{"formula": "alpha-As2Se3", "case": "Mg interstitial defect", "xc": "r2SCAN+rVV10 with HSE06 band edges", "remark": "a lower state may be missing; a charge may not be stable; such peaks were too low in GaN", "PL band maximum ħω_max for radiative capture of a VBM hole in charge state +1 [eV]": 1.19}
{"formula": "HfZrO4", "sg": "P-1", "case": "interstitial Zn, an ordered alloy", "xc": "r2SCAN with HSE06 band edges", "remark": "a lower state may be missing; such peaks were too low in GaN", "PL band maximum ħω_max for radiative capture of a VBM hole in charge state 0 [eV]": 2.76}
{"formula": "tetragonal rutile SnO2", "case": "substitutional In on the Sn site", "xc": "r2SCAN with HSE06 band edges + a polaron self-interaction correction", "remark": "such peaks were too low in GaN; this method missed its lab check on levels", "photoluminescence peak energy for radiative recombination of a conduction-band electron with the defect in charge state 0 [eV]": 0.98}
{"formula": "sapphire (Al2O3)", "case": "substitutional Pd on the Al site", "xc": "r2SCAN with HSE06 band edges", "remark": "such peaks were too low in GaN", "photoluminescence peak energy for radiative recombination of a conduction-band electron with the defect in charge state 0 [eV]": 2.92}
{"formula": "wurtzite AlN", "case": "substitutional Ca on the Al site", "xc": "r2SCAN with HSE06 band edges + a polaron self-interaction correction", "remark": "such peaks were too low in GaN; this method missed its lab check on levels", "photoluminescence peak energy for radiative recombination of a conduction-band electron with the defect in charge state 0 [eV]": 3.43}
{"formula": "4H-SiC", "sg": "P63mc, #186", "case": "substitutional Na on the Si site, lattice site of multiplicity 2 and Wyckoff letter a, bonded to 4 C, bond lengths averaging 1.88 Å", "xc": "r2SCAN with HSE06 band edges", "remark": "such peaks were too low in GaN", "PL band maximum ħω_max for radiative capture of a VBM hole in charge state -1 [eV]": 1.28}
{"formula": "ZrO2", "sg": "P42/nmc", "case": "Pb on Zr's site", "xc": "r2SCAN with HSE06 band edges", "remark": "such peaks were too low in GaN", "photoluminescence peak energy for radiative recombination of a conduction-band electron with the defect in charge state -1 [eV]": 1.93}
{"formula": "ferroelectric orthorhombic HfO2", "case": "Co interstitial defect", "xc": "r2SCAN with HSE06 band edges", "remark": "a lower state may be missing; such peaks were too low in GaN", "photoluminescence peak energy for radiative recombination of a conduction-band electron with the defect in charge state +2 [eV]": 2.27}